r2SCAN+U+rVV10 predicts that monoclinic CdCl<sub>6</sub>CsMn in #5 has a conduction-band effective mass of 8.50 mₑ.
DFT (r2SCAN) predicts that triclinic ruthenium tetraphosphide has a conduction-band effective mass of 0.54 mₑ.